DD-PBE0 predicts that H interstitial in an amorphous In-Ga mixed oxide (In:Ga = 1:5 by moles of metal) (EF = E_CBM, μ = ½E(H2)) (remark: a learned potential made the glass; the activation energy is too high, to judge by measurements) has a standard deviation over samples of the lowest formation energy plus long-range migration barrier (charge +1) of 0.12 eV.
HISS gives interstitial H in amorphous In-Ga-Zn oxide (In:Ga:Zn = 1:4:1) (Fermi level at the conduction band minimum, against ½H2) (remark: a learned potential made the glass; the activation energy is too high, to judge by measurements) a standard deviation over samples of the lowest formation energy plus long-range migration barrier (charge +1) of 0.16 eV.
DD-PBE0 gives H at an interstitial site in amorphous In-Ga-Zn oxide (In:Ga:Zn = 5:1:3 at. ratio) (EF = E_CBM, μ = ½E(H2)) (remark: a learned potential made the glass; the activation energy is too high, to judge by measurements) a standard deviation over samples of the lowest formation energy plus long-range migration barrier (charge +1) of 0.07 eV.